First-principles data

Crystal, Space group, Functional, Remark, Electronic thermal conductivity from the Wiedemann–Franz law at room temperature [W m-1 K-1], Ratio of bulk modulus to shear modulus, Longitudinal acoustic velocity [km s⁻¹], Shear wave velocity [km s⁻¹], Average elastic wave velocity v_m [km s⁻¹], Debye temperature T_D [K], Theoretical minimum κ_L [W m-1 K-1]
hexagonal LaAu2, P6/mmm, DFT (r2SCAN), "metallic, and in good metals electrons carry most of the heat", 23, 5.48, 2.93, 1.12, 1.27, 131, 0.34